Simulation summary

| Compound | Symmetry | Method | Result |
|---|---|---|---|
| Sc₅Rh₃ | P6₃/mcm, hexagonal | r²SCAN | Rh-site V_zz -10.1 ×10²¹ V/m²; Rh-site field-gradient asymmetry parameter 0.45 |
| PdPtCu₂ | P4/mmm, tetragonal | r²SCAN | Pd-site V_zz 0.52 ×10²¹ V/m²; Pd-site field-gradient asymmetry parameter 0.00; modulus of the palladium nuclear quadrupole coupling e²Qq/h 8.29 MHz; highest Pd NQR frequency 2.49 MHz; Cu-site V_zz -0.04 ×10²¹ V/m²; Cu-site field-gradient asymmetry parameter 0.00 |
| Ta₆PtSn | Pm-3, cubic | r²SCAN | Ta-site V_zz -10.2 ×10²¹ V/m²; Ta-site field-gradient asymmetry parameter 0.98; modulus of the tantalum nuclear quadrupole coupling e²Qq/h 785 MHz; highest Ta NQR frequency 151 MHz; Pt-site V_zz 0.00 ×10²¹ V/m²; Sn-site V_zz 0.00 ×10²¹ V/m² |
| CaGeIrO5 | C2/c | r²SCAN | Ca-site V_zz 5.39 ×10²¹ V/m²; Ca-site field-gradient asymmetry parameter 0.18; modulus of the calcium nuclear quadrupole coupling e²Qq/h 5.32 MHz; highest Ca NQR frequency 1.14 MHz; Ge-site V_zz 2.72 ×10²¹ V/m²; Ge-site field-gradient asymmetry parameter 0.15 |
| LiUBrF₄ | C2/m, monoclinic | r2SCAN+U | Li-site V_zz 0.109 ×10²¹ V/m²; Li-site field-gradient asymmetry parameter 0.50; modulus of the lithium nuclear quadrupole coupling e²Qq/h 0.106 MHz; highest Li NQR frequency 0.055 MHz; Br-site V_zz 9.19 ×10²¹ V/m²; Br-site field-gradient asymmetry parameter 0.96 |
| La₂RhIrIn₄ | Amm2, orthorhombic | r²SCAN | Rh-site V_zz 15.3 ×10²¹ V/m²; Rh-site field-gradient asymmetry parameter 0.16 |
| Mg₂PdAu₆ | C2/m, monoclinic | r²SCAN | Mg-site V_zz -0.29 ×10²¹ V/m²; Mg-site field-gradient asymmetry parameter 0.62; modulus of the magnesium nuclear quadrupole coupling e²Qq/h 1.41 MHz; highest Mg NQR frequency 0.398 MHz; Pd-site V_zz -5.53 ×10²¹ V/m²; Pd-site field-gradient asymmetry parameter 0.41 |
| Tl₂HgI₂Br₂ | Ama2, orthorhombic | r2SCAN+rVV10 | I-site V_zz 47.1 ×10²¹ V/m²; I-site field-gradient asymmetry parameter 0.26; modulus of the iodine nuclear quadrupole coupling e²Qq/h 784 MHz; highest I NQR frequency 232 MHz |